At the RPBE//PBE0-D3(BJ) level, the gas-phase reaction Al(CH3CH(CH2)CH3)2(CH3) → Al(CH3CH(CH2)CH3)(CH3)2 + CH3CHCH2 (remark: not checked against measurements) shows a molar enthalpy of reaction at 298 K of 34.9 kJ mol⁻¹. At the CCSD(T)//PBE0-D3(BJ) level, the gas-phase reaction RuCpEt(CO)2 + H2O → RuCp(OH)(CO)2 + C2H6 (remark: not checked against measurements) shows a reaction enthalpy change, ΔH_rxn (298 K) of 32.8 kJ mol⁻¹. At the r²SCAN-D4//ωB97X-D3(BJ) level, the gas-phase reaction Mo(cyclo[CH2CHCHCHCHCHCH])(CO)2 + SiH3NHSiH3 → MoH(cyclo[CH2CHCHCHCHCHCH])(N(SiH3)2)(CO)2 (second reactant: a molecular model of an imide bridge; surface modeled: silicon nitride) (remark: not checked against measurements) shows an enthalpy change from reactants to products at 298 K of -49.0 kJ mol⁻¹. At the r²SCAN+rVV10//PBE0-D3(BJ) level, the gas-phase reaction PhMe → cyclo[CCHCHCHCHCH] + CH3 (remark: not checked against measurements) shows a molar enthalpy of reaction at 298 K of 397.6 kJ mol⁻¹. At the CCSD(T)//PBE0-D3(BJ) level, the gas-phase reaction AlH2(OSiMe3) → AlH + SiMe3(OH) (remark: not checked against measurements) shows a reaction enthalpy change, ΔH_rxn (298 K) of 274.3 kJ mol⁻¹. At the PW6B95-D3(BJ)//ωB97X-D3(BJ) level, the gas-phase reaction MoO2Br2 + SiCl(OSiH3)3 → MoO(OSi(OSiH3)3)Br2Cl (second reactant: a molecular model of a chloride; surface modeled: silica) (remark: not checked against measurements; the new group bends back onto the metal, which a surface may not allow) shows an enthalpy change from reactants to products at 298 K of -57.2 kJ mol⁻¹. At the RPBE//PBE0-D3(BJ) level, the gas-phase reaction Rh(EtCp)(cod) → Rh(CH3)(cod) + cyclo[C(CH2)CHCHCHCH] (cod: 1,5-cyclooctadiene) (remark: not checked against measurements) shows a molar enthalpy of reaction at 298 K of 220.5 kJ mol⁻¹. According to CCSD(T)//PBE0-D3(BJ), the gas-phase reaction CH3NCHC(CH2)OH → CH2CCHNCH2 + H2O (remark: not checked against measurements) has a molar enthalpy of reaction at 298 K of 145.8 kJ mol⁻¹. At the PW6B95-D3(BJ)//ωB97X-D3(BJ) level, the vapor-phase conversion of Rh(acac)(CO) into RhH(SiH3)(acac)(CO) by oxidative addition of SiH4 (acac: acetylacetonate) (remark: the same calculation in ωB97M-V missed its lab check on transition metals' reaction enthalpies; the bond is only partly broken in the product) shows an enthalpy change from reactants to products at 298 K of -153.2 kJ mol⁻¹. At the r²SCAN-D4//PBE0-D3(BJ) level, the gas-phase reaction Hacac → CH3CCC(CH3)O + H2O (Hacac: acetylacetone (enol)) (remark: not checked against measurements) shows a molar enthalpy of reaction at 298 K of 204.8 kJ mol⁻¹. According to PBE0-D3(BJ), the gas-phase reaction SnMe3(iPr) → SnHMe3 + propene (remark: not checked against measurements) has a reaction enthalpy change, ΔH_rxn (298 K) of 102.3 kJ mol⁻¹ and a ΔS of reaction at T = 298 K and p = 1 bar of 160 J/(mol K). At the PBE0-D3(BJ) level, the gas-phase reaction cyclo[CH2CH2CH2CH2CH2CH2CHCH] → cyclo[CH2CH2CH2CH2CH2CHCHCH] + H (remark: not checked against measurements) shows a molar enthalpy of reaction at 298 K of 329.1 kJ mol⁻¹ and a molar reaction entropy at 298 K, 1 bar of 116 J/(mol K). At the r²SCAN-D4//PBE0-D3(BJ) level, the gas-phase reaction CoCl2(tmeda) + H2O → CoCl(OH)(tmeda) + HCl (tmeda: tetramethylethylenediamine) (remark: not checked against measurements) shows a reaction enthalpy change, ΔH_rxn (298 K) of 96.6 kJ mol⁻¹. At the optB88-vdW//PBE0-D3(BJ) level, the gas-phase reaction Al(CH3CH(CH2)CH3)2(acac) → Al(CH3CH(CH2)CH3)2 + acac (acac: acetylacetonate) (remark: not checked against measurements) shows a molar enthalpy of reaction at 298 K of 556.7 kJ mol⁻¹. According to PW6B95-D3(BJ)//ωB97X-D3(BJ), the gas-phase reaction MoOF4 + SiH(OSiH3)3 → MoH(O)F3 + SiF(OSiH3)3 (second reactant: a molecular model of a hydride; surface modeled: silica) (remark: not checked against measurements) has an enthalpy change from reactants to products at 298 K of -43.6 kJ mol⁻¹. At the PW6B95-D3(BJ)//ωB97X-D3(BJ) level, the gas-phase oxidative addition Rh(hfac)(CO)2 + SiH4 → RhH(SiH3)(hfac)(CO)2 (hfac: hexafluoroacetylacetonate) (remark: the same calculation in ωB97M-V missed its lab check on transition metals' reaction enthalpies) shows an enthalpy change from reactants to products at 298 K of 10.5 kJ mol⁻¹. At the CCSD(T)//PBE0-D3(BJ) level, the gas-phase reaction MoO2HCl → MoO2 + HCl (remark: not checked against measurements; a large T1 diagnostic) shows a reaction enthalpy change, ΔH_rxn (298 K) of 309.0 kJ mol⁻¹. At the PBE0-D3(BJ) level, the gas-phase reaction RuCp(dmpd) + NH3 → Ru(dmpd)(NH2) + CpH (dmpd: 2,4-dimethylpentadienyl) (remark: not checked against measurements) shows a reaction enthalpy change, ΔH_rxn (298 K) of 233.0 kJ mol⁻¹ and a ΔS of reaction at T = 298 K and p = 1 bar of 39 J/(mol K). At the CCSD(T)//PBE0-D3(BJ) level, the gas-phase reaction SiCl3N(C(CH3)(NCH3))(CH3) → SiCl3NC(CH3)(NCH3) + CH3 (remark: not checked against measurements) shows a molar enthalpy of reaction at 298 K of 358.7 kJ mol⁻¹. At the ωB97M-V//PBE0-D3(BJ) level, the gas-phase reaction GeH3Me → GeH2 + CH4 (remark: not checked against measurements) shows a reaction enthalpy change, ΔH_rxn (298 K) of 124.4 kJ mol⁻¹, a Gibbs free energy of reaction at 298 K and 1 bar of 83 kJ mol⁻¹, a Gibbs free energy of reaction at 500 K and 1 bar of 56 kJ mol⁻¹ and a Gibbs free energy of reaction at 700 K and 1 bar of 29 kJ mol⁻¹. At the PBE0-D3(BJ) level, the gas-phase reaction WOI → WO + I (remark: not checked against measurements; spin-orbit coupling is treated only roughly; a ground state's spin is unsure) shows a molar enthalpy of reaction at 298 K of 325.4 kJ mol⁻¹ and a molar reaction entropy at 298 K, 1 bar of 87 J/(mol K). According to CCSD(T)//PBE0-D3(BJ), the gas-phase reaction ZrF4 + H2O → ZrF3(OH) + HF (remark: not checked against measurements) has a reaction enthalpy change, ΔH_rxn (298 K) of 38.1 kJ mol⁻¹. According to ωB97M-V//PBE0-D3(BJ), the gas-phase reaction Rh(hfac)(cod) + NH3 → Rh(NH2)(cod) + Hhfac (cod: 1,5-cyclooctadiene, hfac: hexafluoroacetylacetonato) (remark: not checked against measurements) has a reaction enthalpy change, ΔH_rxn (298 K) of 208.1 kJ mol⁻¹, a Gibbs free energy of reaction at 298 K and 1 bar of 190 kJ mol⁻¹, a Gibbs free energy of reaction at 500 K and 1 bar of 176 kJ mol⁻¹ and a Gibbs free energy of reaction at 700 K and 1 bar of 162 kJ mol⁻¹. According to CCSD(T)//PBE0-D3(BJ), the gas-phase reaction Se(OMe)2 → SeH(OMe) + HCHO (remark: not checked against measurements) has a reaction enthalpy change, ΔH_rxn (298 K) of 35.2 kJ mol⁻¹. According to CCSD(T)//PBE0-D3(BJ), the gas-phase reaction Al(EtCp)I2 → AlI2 + EtCp (remark: not checked against measurements) has a molar enthalpy of reaction at 298 K of 323.6 kJ mol⁻¹. At the rev-vdW-DF2//PBE0-D3(BJ) level, the gas-phase reaction BH2I → BI + H2 (remark: not checked against measurements) shows a molar enthalpy of reaction at 298 K of 276.5 kJ mol⁻¹. At the PBE0-D3(BJ)//ωB97X-D3(BJ) level, the gas-phase ligand exchange Mo(CH2CHCH2)Cp(CO)2 + BH3 → MoHCp(CO)2 + BH2CH2CHCH2 (remark: not checked against measurements) shows an enthalpy change from reactants to products at 298 K of 126.0 kJ mol⁻¹. According to PW6B95-D3(BJ)//ωB97X-D3(BJ), the gas-phase abstraction Ir(EtCp)(chd) + OH → Ir(cyclo[C(CHCH3)CHCHCHCH])(chd) + H2O (chd: 1,3-cyclohexadiene) (remark: the same calculation in ωB97M-V missed its lab check on transition metals' reaction enthalpies) has an enthalpy change from reactants to products at 298 K of -119.1 kJ mol⁻¹. At the ωB97M-V//PBE0-D3(BJ) level, the gas-phase reaction Si(CH3)3(N(C(CH3)(NCH3))(CH3)) → Si(CH2)(CH3)(N(C(CH3)(NCH3))(CH3)) + CH4 (remark: not checked against measurements) shows a molar enthalpy of reaction at 298 K of 171.3 kJ mol⁻¹. According to r²SCAN-D4//ωB97X-D3(BJ), the formation of PtF5 and HF from PtF6 and a free H atom via gas-phase abstraction (remark: the same calculation in ωB97M-V missed its lab check on transition metals' reaction enthalpies; strong spin-orbit coupling is left out) has an enthalpy change from reactants to products at 298 K of -293.0 kJ mol⁻¹. At the ωB97M-V//ωB97X-D3(BJ) level, the metathesis reaction IrF6 + Al(C2H5)3 → Ir(C2H5)F5 + Al(C2H5)2F in the gas phase (remark: not checked against measurements; strong spin-orbit coupling is left out) shows an enthalpy change from reactants to products at 298 K of -234.6 kJ mol⁻¹, a Gibbs free energy change for the reaction at 100 °C and 1 bar of -249.2 kJ mol⁻¹, a Gibbs free energy change for the reaction at 200 °C and 1 bar of -252.9 kJ mol⁻¹, a Gibbs free energy change for the reaction at 300 °C and 1 bar of -256.6 kJ mol⁻¹ and a Gibbs free energy change for the reaction at 400 °C and 1 bar of -260.3 kJ mol⁻¹. According to ωB97M(2)//PBE0-D3(BJ), the gas-phase reaction TaBr5 + SiH4 → TaHBr4 + SiH3Br (remark: not checked against measurements) has a reaction enthalpy change, ΔH_rxn (298 K) of 37.2 kJ mol⁻¹.